DFT results

orthorhombic LuGdO3 (#73) by r2SCAN → largest site-resolved magnetic moment 6.85 μB, magnetisation μ_0M 0.00 T, energy gain of the FM state over the most stable alternative spin configuration -3 meV per magnetic atom
tetragonal CdHgAg (#107) by r2SCAN+rVV10 → volume 20 Å³ per atom